Formula; Symmetry; Case; Functional; Remark; Result; measured
MoO4Pt; Cmmm; Vac_O (q = 0) defect (next to 1 Mo and 2 Pt), 24-atom supercell; PBEsol; -; "mean outward shift of the defect site's first shell of neighbours -0.044 Å; largest shift of a host atom 0.177 Å"; -
BiSbSeTe2; -; Ti_Bi defect in a sheet, 1-in-4 replacement; SevenNet-0 (machine-learned potential); -; substitution energy -1.69 eV; -
bct Sn; I4/mmm; -; PBE; -; "density of states within about 0.2 eV of the Fermi level 0.539 states/eV per atom; mean Fermi velocity 14.89 10⁵ m/s"; -
(010) ordered Sc0.5In0.5N surface; C2/m; 4.9-Å-thick slab; PBE; -; surface energy 2.14 J/m2; -
(100) B2CoW2 surface; Immm; 9.5-Å-thick slab; PBEsol; -; surface energy 4.23 J/m2; -
(001) cubic cobalt diselenide surface; Pa-3; 8.8-Å-thick slab; PBE; -; "density of states within about 0.2 eV of the Fermi level 0.482 states/eV per atom; spin polarisation near the Fermi level -6.91 %; largest spin moment on one atom 0.713 μB"; -
ordered Rb0.5Li0.5CuTe; P-3m1; Te_Cu (q = 0) defect, 24-atom supercell; PBE; -; "mean outward shift of the defect site's first shell of neighbours -0.023 Å; largest shift of a host atom 0.480 Å"; -
ordered Sn0.5Ge0.5; P63/mmc; -; r²SCAN+SOC; -; "density of states within about 0.2 eV of the Fermi level 0.483 states/eV per atom; mean Fermi velocity 11.19 10⁵ m/s"; -
Y2Sc2Si3; P-6m2; Sb substituting for Si (8-fold site), 1 in 12; PBEsol; -; "lattice constant a 4.635 Å; lattice constant c 9.532 Å; mean distance from the doped site to its 8 nearest neighbours 3.088 Å; change in volume per atom 3.070 %"; -
(0001) hcp iron surface; P63/mmc; 3.8-Å-thick slab; PBEsol; doubtful; surface energy 3.16 J/m2; Fe (bcc, Im-3m): mean surface energy = 2.1 J/m²
BiI6La; -; Vac_Bi (q = 0) defect in a sheet, 32-atom cell, chemical potentials of the pure elements; PBE; -; formation energy 4.22 eV; -
Al2Ru; Fm-3m; -; PBE; -; "density of states within about 0.2 eV of the Fermi level 0.399 states/eV per atom; mean Fermi velocity 7.829 10⁵ m/s"; -
(010) Al4NbTi surface; Amm2; 5.9-Å-thick slab; PBE; -; density of states within about 0.2 eV of the Fermi level 0.767 states/eV per atom; -
ordered SnS0.5Se1.5; Pm; -; PET-MAD-S 1.6+D3(BJ) (machine-learned potential); -; volume 25.3 Å³/atom; -
InNZr2; P63/mmc; -; r2SCAN; -; density of states within about 0.4 eV of the Fermi level 0.392 states/eV per atom; -
ordered Ge2Sn0.5Si0.5N4; Pm; -; PBE0; -; theoretical band gap 3.87 eV; -